Computed values

[r2SCAN+rVV10] c-HfO2 (111) slab in vacuum (Fm-3m, 3 cation layers), adsorbate-free, no symmetry breaking allowed (remark: the same calculation in HSE06 missed its lab check; keeps its phase only while its symmetry is held; the k-mesh can miss a band edge): ionisation energy from the bulk band edge (mean of both faces) = 7.14 eV
[RPBE on rescaled rev-vdW-DF2 geometries] (100) face of copper with one platinum atom incorporated substitutionally in its first atomic layer (remark: the same calculation in rev-vdW-DF2 missed its lab check on pure metals): Pt-for-Cu substitution energy vs. solid platinum and copper = -0.43 eV, E_segr from a like site at 5.4 Å depth to this site (negative if exothermic) = 0.18 eV
[ωB97M-V//ωB97X-D3(BJ)] gas-phase dissociative ionization e⁻ + Te(SiMe3)F → Te(SiMe3) + F⁺ + 2 e⁻ (remark: not checked against measurements): thermodynamic threshold energy at 0 K = 20.83 eV
[ωB97X-D3(BJ)] gaseous InF2⁺, singlet, cation of: indium difluoride: harmonic vibrational frequency of mode 1 of 4 (ascending order) = 144 1/cm, harmonic vibrational frequency of mode 2 of 4 (ascending order) = 147 1/cm, harmonic vibrational frequency of mode 3 of 4 (ascending order) = 666 1/cm, harmonic vibrational frequency of mode 4 of 4 (ascending order) = 788 1/cm